1. Ru₈Si (space group I4/mmm, #139): DFT-PBEsol average volume per atom 13.3 Å3/atom
2. Al₂Cu₂Pd₂TiZr (space group P4̄m2, #115): SevenNet-l3i5 (machine-learned potential) lowest Γ-point phonon frequency excluding acoustic modes (imaginary reported as negative) -31.16 cm^-1
3. C₄H₂₀B₄Cl₂P₂O₆ (space group P1̄, #2): rVV10 average volume per atom 10.0 Å3/atom
4. Zn₃FeY₄ (space group P4/mmm, #123): PET-OMat-S (machine-learned potential) lowest Γ-point phonon frequency excluding acoustic modes (imaginary reported as negative) 37.67 cm^-1
5. CuLiPb₂S₂F₂ (space group P4̄m2, #115), biaxially strained by -3.6% in the (001) plane: hybrid DFT (HSE06) calculated E_g 2.04 eV
6. Ag₂ScMg (space group P4/mmm, #123), lattice fixed to that of MgYAg₂: r2SCAN+SOC calculated E_g 0.00 eV
7. InYTeSe (space group R3m, #160): mTASK calculated lowest direct band-gap energy E_dir 2.002 eV
8. Ir8Pt (space group I4/mmm): DFT (r2SCAN) near-Fermi-level density of states (DOS, window half-width ≈ 0.2 eV) 0.958 states/eV per atom, G_H 215.8 GPa, Hill-averaged Young's modulus 540.6 GPa, single-crystal elastic constant C11 666.2 GPa, single-crystal elastic constant C12 178.9 GPa, single-crystal elastic constant C13 244.5 GPa